DFT results

Task: estimate the r2SCAN meta-GGA result for trigonal SrIn₂ZrN₄ (strontium indium zirconium nitride) (space group P3₁21).
Answer: net magnetization 0.0 μ_B/atom

Q: What does r2SCAN+rVV10 give for tetragonal RuTaO₅ (ruthenium tantalum oxide) (space group P4/nmm) (remark: the magnetic order is undecided)?
A: The net magnetization is 0.0 μ_B/atom.